Simulation summary

Formula	Symmetry	Case	Functional	Remark	Result
homogeneous gas reaction in which MoBr$_{4}$ oxidatively adds CH$_{3}$CH$_{2}$I to afford Mo(C$_{2}$H$_{5}$)Br$_{4}$I	-	-	PBE0-D3(BJ)//ωB97X-D3(BJ) (ωB97X-V for some structures)	the same calculation in ωB97M-V missed its lab check on activation energies; spin-contaminated; backside and radical paths weren't searched	enthalpic barrier at 298 K from infinitely separated reactants along the singlet reaction path 143.0 kJ/mol
amorphous In-Ga-Zn oxide (In:Ga:Zn = 10:1:1)	-	In atom (bonded to 5 O; 2.45 Å from the defect) at an O vacancy (charge +2; the missing O was bonded to 4 In; nearest metals In at 2.1 Å, In at 2.2 Å, In at 2.5 Å, In at 2.7 Å and In at 3.0 Å)	r2SCAN meta-GGA	not checked against measurements; a learned potential made the glass; includes a lasting rearrangement of the glass; without the cell's charged background, about 0.2 eV higher per unit of positive charge; with the core hole its sign may differ	initial-state chemical shift of the In 1s binding energy from its mean in the defect-free film 0.05 eV; In 1s binding energy shift in the initial-state approximation, relative to the same atom without the defect 0.07 eV
one adsorbed Ga atom on an Cu(110) substrate	-	-	RPBE	the same calculation in r2SCAN+rVV10 missed its lab check on barriers	surface migration energy by the hopping mechanism, easiest direction 0.204 eV; activation energy for surface diffusion by hopping, second-lowest-barrier direction 0.667 eV; exchange-mechanism migration barrier of the adatom at the surface 0.250 eV
B diffusion in bulk fcc Ir	-	-	RPBE	the same calculation in r2SCAN missed its lab check	diffusion activation energy Q, including any defect formation 2.26 eV
amorphous GaZnO_x (Ga/Zn = 2/1)	-	O atom (bonded to 3 Ga; 3.40 Å from the defect) at interstitial H (charge -1; as H on metal; nearest metals Ga at 1.5 Å, Zn at 2.2 Å, Ga at 2.7 Å, Ga at 3.2 Å and Zn at 3.7 Å)	r2SCAN meta-GGA	not checked against measurements; a learned potential made the glass; usually not the lowest form at this charge; without the cell's charged background, about 0.2 eV higher per unit of positive charge; with the core hole its sign may differ	initial-state chemical shift of the O 1s binding energy from its mean in the defect-free film 0.02 eV; O 1s binding energy shift in the initial-state approximation, relative to the same atom without the defect -0.05 eV
ordered Hf$_{0.5}$Zr$_{0.5}$O$_{2}$	Pc	Si$_{Hf}$-Al$_{Hf}$ complex, polar orthorhombic phase, Hf and Zr in alternate (001) planes, charge 0, spin 1/2, about C1 symmetry, nucleus: Al with 6 O at 1.83 to 2.08 Å, part of the defect, 1.83 Å from the atom with the most spin	r2SCAN on HSE06 geometries	a lower, rearranged state exists; the isotropic part lacks core polarization	²⁷Al isotropic hyperfine coupling constant -27.2 MHz; ²⁷Al anisotropic hyperfine constant b (A∥ = a + 2b) 1.24 MHz
amorphous InGaO_x (In/Ga = 1/5)	-	Ga atom (with a share of the trapped electrons; neighbours O at 1.88, 1.97 and 2.03 Å; nearest metal Ga at 2.52 Å; 1.51 Å from the defect) at an O vacancy with one H 2.2 Å away (charge -1; as H on metal; the missing O was bonded to 3 Ga; the metals nearest to the vacant site are Ga at 1.5 Å, Ga at 1.6 Å, Ga at 2.2 Å, In at 3.2 Å and Ga at 3.4 Å)	r2SCAN meta-GGA	such values missed their lab check; a learned potential made the glass; metals trap two of the electrons, and in HSE06 such forms are almost never as stable as charge +1	quadrupole interaction constant C_Q of the ⁷¹Ga nucleus 23.7 MHz; electric-field-gradient (EFG) asymmetry η 0.70
α-quartz silica	P3$_{2}$21	Li$_{i}$-Zr$_{Si}$ complex, charge 0, spin 1/2, about C2 symmetry, nucleus: Si with 4 O at 1.59 to 1.62 Å, 3.2 Å from the atom with the most spin, mean of 2 alike	DD-PBE0 on HSE06 geometries	the isotropic part lacks core polarization	A$_{iso}$(²⁹Si) -4.35 MHz; b(²⁹Si) (A∥ = a + 2b) -0.41 MHz
the aqueous oxidation of the Ge-Si bond of Ge(SiH3)2(OH)-SiH3 (a cluster model of SiGe) by H2O2 with HCl	-	3 further explicit waters, etchant at 1 mol/L, its parts already together, an alternative to the lowest path found, multistep oxidation	PBE0-D3(BJ)/SMD//B3LYP-D4	this method missed its lab check; ωB97M-V's barriers for Ge and SiGe are far above those from measured etch rates	ΔG‡(25 °C, largest rise from reactants or any earlier minimum) 81.5 kJ/mol
intermediate in the aqueous oxidation of the Ge-Ge bond of Ge(OGeH3)3-GeH3 (a cluster model of germanium under its native oxide) by peracetic acid	-	3 further explicit waters, etchant at 1 mol/L, multistep oxidation; at this point: adduct	ωB97M-V/SMD//B3LYP-D4	-	Wiberg bond order (WBO) of the germanium–germanium bond to the leaving group 0.89; partial charge on the central Ge from IAO population analysis 1.28 e; intrinsic atomic orbital (IAO) charge of the departing germanium 0.28 e
W(CH3)6 adsorbed on Si-terminated tetragonal WSi2(112) precovered with 4.8 CH3 per nm²	-	1.24 nm² cell	rev-vdW-DF2	-	total net Bader charge summed over the adsorbate atoms 0.00 e; work-function difference between the surface with and without the adsorbate 0.11 eV; maximum harmonic vibrational wavenumber of the adsorbate 3052 cm⁻¹
wurtzite AlN	P63mc	Hf on Al's site next to Zr on Al's site, charge +1, spin 1/2, about C1 symmetry, nucleus: Al with 4 N at 1.86 to 1.90 Å, 3.15 Å from the atom with the most spin	HSE06 hybrid DFT	-	²⁷Al nuclear quadrupole coupling constant (NQCC) -4.00 MHz; EFG asymmetry (V$_{xx}$ − V$_{yy}$)/V$_{zz}$ 0.15; local spin population from Voronoi analysis 0.004 electrons; net s-electron spin within the atom's projector augmented-wave sphere 0.001 electrons; local p-channel spin population (PAW-sphere projection) 0.001 electrons; d contribution to the site's PAW-sphere spin magnetisation 0.001 electrons
reaction Ni(CH2CHCH2)(Cp)* → Ni(cyclo[CCHCHCHCH])(CH2CHCH2)* + H* on Ni/Si-terminated NiSi(111) precovered with 2.6 N(CH3)2 per nm²	-	lateral cell area: 1.16 nm²	rev-vdW-DF2	this method missed its lab check on clean surfaces' barriers; the barrier may be too high, as the path starts above the reactants' lowest state; the layer rearranges into a higher form than its reference, and a lower one may exist; it binds differently on the clean surface	E$_{TS}$(covered) − E$_{TS}$(clean), both relative to the gas phase 0.68 eV
aqueous cleavage of the In-O bond of In(OH)2(H2O)-OGa(OH)2(H2O) (a cluster model of an oxide of In, Ga, Zn or Sn, such as IGZO or ITO) by HF with H3O⁺	-	1 M pre-complexed etchant, +3 explicit H2O, new metal-ligand bond forms first	ωB97M-V/SMD//B3LYP-D4	this method missed its lab check; the metal has fewer neighbors than in many solids, so may react far more easily than its film; the metal may hold too few waters; ωB97M-V's barriers on metals are below measured ones; forms with a further bridge, which can be much lower, were left out	ΔE‡_elec(gas) contribution to ΔG‡ (25 °C) 40.7 kJ/mol; implicit-solvent correction to the activation free energy at 25 °C 6.4 kJ/mol; zero-point component ΔE$_{ZPE}$ of the Gibbs activation energy at 25 °C -2.5 kJ/mol; thermal contribution to the activation enthalpy (excluding zero-point energy) at 25 °C -0.8 kJ/mol; entropy correction (-TΔS) to the Gibbs activation energy at 25 °C 1.6 kJ/mol
heavily Te-doped diamond (Fd-3m, doping concentration 2.8 × 10²¹ cm⁻³, 1.56% of C lattice sites)	-	periodically repeated neutral impurity with 3m point symmetry, at the pure host's r2SCAN lattice constants, SOC not included	HSE06 on r2SCAN geometries	not checked against measurements; another form is close in energy, and other methods may prefer it	shift caused by doping in the lowest of the levels split from the top of the valence band 0.083 eV; spectral weight (SW) of the lowest of the levels split from the top of the valence band 59 %; doping-induced shift of the second-lowest VBM-derived level 0.144 eV; weight of the second-lowest split VBM level in the spectral function 30 %
SiGe:Cd (F-43m, [Cd] = 1.5×10²¹ cm⁻³, 6.25% of the Si sublattice)	-	neutral dopants arranged periodically in an ordered alloy, fixed undoped r2SCAN cell, without spin-orbit interaction	TASK on r2SCAN geometries	not checked against measurements	shift caused by doping in the lowest of the levels split from the top of the valence band -0.821 eV; spectral weight (SW) of the lowest of the levels split from the top of the valence band 24 %; doping-induced shift of the second-lowest VBM-derived level 0.547 eV; weight of the second-lowest split VBM level in the spectral function 71 %